Computed values

According to vdW-DF-C09, tetragonal In2 Nb1 (P4/mmm) has a ρ0λ within the basal plane of 13.81 10⁻¹⁶ Ω m² and a ρλ product along [001] of 53.25 10⁻¹⁶ Ω m².
At the GGA-PBEsol level, rhombohedral C1 O1 Zr2 (R3m) (constrained to the Ti2CO lattice) shows a ρ0λ within the basal plane of 18.46 10⁻¹⁶ Ω m² and a ρλ product along [001] of 29.83 10⁻¹⁶ Ω m².
According to r²SCAN, rhombohedral Au1 Cu1 La2 (R-3m) (constrained to the La2PtAu lattice) has a ρ0λ within the basal plane of 19.16 10⁻¹⁶ Ω m² and a ρλ product along [001] of 14.78 10⁻¹⁶ Ω m².
At the GGA-PBEsol level, BaAgGa (P4/nmm) shows a ρ0λ within the basal plane of 11.96 10⁻¹⁶ Ω m², a ρλ product along [001] of 68.93 10⁻¹⁶ Ω m², a Poisson's ratio (Hill) of 0.306, a longitudinal wave velocity of the polycrystalline aggregate of 2.543 km/s, a transverse sound velocity vt of the polycrystalline aggregate of 1.345 km/s and a θD from elastic constants of 148.6 K.
At the r²SCAN level, trigonal Pd1 Se1 Te1 (P3m1) shows a ρ0λ within the basal plane of 15.14 10⁻¹⁶ Ω m² and a ρλ product along [001] of 17.84 10⁻¹⁶ Ω m².
At the r²SCAN level, tetragonal Ca1 Cu1 Y2 (P4/mmm) shows a ρ0λ within the basal plane of 21.44 10⁻¹⁶ Ω m² and a ρλ product along [001] of 22.00 10⁻¹⁶ Ω m².
According to GGA-PBEsol, tetragonal Cu1 Pt3 (P4/mmm) (constrained to the Au3Cu lattice) has a ρ0λ within the basal plane of 5.300 10⁻¹⁶ Ω m² and a ρλ product along [001] of 6.433 10⁻¹⁶ Ω m².
At the GGA-PBEsol level, tetragonal Cu1 Ge1 Zr1 (P4/nmm) shows a ρ0λ within the basal plane of 14.14 10⁻¹⁶ Ω m², a ρλ product along [001] of 14.85 10⁻¹⁶ Ω m², a Poisson's ratio (Hill) of 0.262, a longitudinal wave velocity of the polycrystalline aggregate of 5.743 km/s, a transverse sound velocity vt of the polycrystalline aggregate of 3.260 km/s and a θD from elastic constants of 429.0 K.
At the GGA-PBEsol level, rhombohedral Ge2 La1 Ni1 (R-3m) shows a ρ0λ within the basal plane of 19.48 10⁻¹⁶ Ω m² and a ρλ product along [001] of 19.20 10⁻¹⁶ Ω m².
According to GGA-PBEsol, tetragonal Ag1 Ga3 Sr1 (I4mm) has a ρ0λ within the basal plane of 11.25 10⁻¹⁶ Ω m², a ρλ product along [001] of 15.72 10⁻¹⁶ Ω m², a Poisson's ratio (Hill) of 0.291, a longitudinal wave velocity of the polycrystalline aggregate of 3.955 km/s, a transverse sound velocity vt of the polycrystalline aggregate of 2.147 km/s and a θD from elastic constants of 259.2 K.
According to r²SCAN, rhombohedral Ca1 Cu1 Zn2 (R3m) has a ρ0λ within the basal plane of 8.541 10⁻¹⁶ Ω m² and a ρλ product along [001] of 21.22 10⁻¹⁶ Ω m².
At the r²SCAN level, BaLa3 (P4/mmm) shows a ρ0λ within the basal plane of 14.08 10⁻¹⁶ Ω m² and a ρλ product along [001] of 19.72 10⁻¹⁶ Ω m².
At the r²SCAN level, tetragonal Au1 Nb1 Rh1 (I4mm) shows a ρ0λ within the basal plane of 13.49 10⁻¹⁶ Ω m² and a ρλ product along [001] of 12.95 10⁻¹⁶ Ω m².
According to GGA-PBEsol, tetragonal Ag2 Au1 Ba1 Zn1 (I4mm) has a ρ0λ within the basal plane of 16.67 10⁻¹⁶ Ω m², a ρλ product along [001] of 14.01 10⁻¹⁶ Ω m², a Poisson's ratio (Hill) of 0.377, a longitudinal wave velocity of the polycrystalline aggregate of 3.073 km/s, a transverse sound velocity vt of the polycrystalline aggregate of 1.364 km/s and a θD from elastic constants of 162.3 K.
According to GGA-PBEsol, CaAuSi (P-6m2) (remark: doubtful: it relaxed to a cell whose proportions differ from the given one's by over 8%) has a ρ0λ within the basal plane of 18.01 10⁻¹⁶ Ω m² and a ρλ product along [001] of 9.024 10⁻¹⁶ Ω m².
According to GGA-PBEsol, tetragonal In1 Mg1 Pt2 (P4/mmm) has a ρ0λ within the basal plane of 17.02 10⁻¹⁶ Ω m², a ρλ product along [001] of 7.390 10⁻¹⁶ Ω m², a Poisson's ratio (Hill) of 0.324, a longitudinal wave velocity of the polycrystalline aggregate of 4.226 km/s, a transverse sound velocity vt of the polycrystalline aggregate of 2.157 km/s and a θD from elastic constants of 283.9 K.
At the SOGGA level, rhombohedral dititanium nitride (R-3m) (constrained to the Mo2N lattice) shows a ρ0λ within the basal plane of 9.017 10⁻¹⁶ Ω m² and a ρλ product along [001] of 7.369 10⁻¹⁶ Ω m².
According to r2SCAN+D3(BJ)-ATM, RuB (I41md) has a ρ0λ within the basal plane of 9.716 10⁻¹⁶ Ω m² and a ρλ product along [001] of 10.10 10⁻¹⁶ Ω m².
According to GGA-PBEsol, tetragonal Hf1 Ti3 Zn2 (P4mm) has a ρ0λ within the basal plane of 9.416 10⁻¹⁶ Ω m², a ρλ product along [001] of 16.36 10⁻¹⁶ Ω m², a Poisson's ratio (Hill) of 0.301, a longitudinal wave velocity of the polycrystalline aggregate of 5.074 km/s, a transverse sound velocity vt of the polycrystalline aggregate of 2.705 km/s and a θD from elastic constants of 353.2 K.
According to r²SCAN, TaTi2Ru (P4/mmm) has a ρ0λ within the basal plane of 6.778 10⁻¹⁶ Ω m² and a ρλ product along [001] of 21.08 10⁻¹⁶ Ω m².
At the r²SCAN level, rhombohedral Sb1 Sc2 Se1 (R-3m) shows a ρ0λ within the basal plane of 16.03 10⁻¹⁶ Ω m² and a ρλ product along [001] of 17.19 10⁻¹⁶ Ω m².
At the r2SCAN+rVV10 level, tetragonal Ga1 Ir1 V1 (I4mm) shows a ρ0λ within the basal plane of 13.48 10⁻¹⁶ Ω m² and a ρλ product along [001] of 7.908 10⁻¹⁶ Ω m².
At the r²SCAN level, rhombohedral Cu1 Sb1 Sn2 (R3m) (constrained to the AuSn2Sb lattice) shows a ρ0λ within the basal plane of 14.59 10⁻¹⁶ Ω m² and a ρλ product along [001] of 10.76 10⁻¹⁶ Ω m².
At the GGA-PBEsol level, tetragonal B2 Ba1 Ir1 Rh1 (I-4m2) shows a ρ0λ within the basal plane of 25.83 10⁻¹⁶ Ω m², a Poisson's ratio (Hill) of 0.253, a longitudinal wave velocity of the polycrystalline aggregate of 4.566 km/s, a transverse sound velocity vt of the polycrystalline aggregate of 2.625 km/s and a θD from elastic constants of 336.8 K.